Calculated properties

monoclinic LaAlSe₂ [P2₁, No. 4] by PBEsol => Θ_D (elastic) 297.8 K
tetragonal WMo₂Cr [P4mm, No. 99] by SCAN+rVV10 => density of states within about 0.4 eV of the Fermi energy 0.554 states/eV per atom
rhombohedral HgBe₂S₂Se [R3m, No. 160] by r²SCAN (remark: without LO-TO splitting) => highest-frequency Γ mode without LO–TO splitting 597 cm-1
monoclinic Cs₂LaBiSe₄ [P2/m, No. 10] by TPSSh => computed lowest direct bandgap 2.562 eV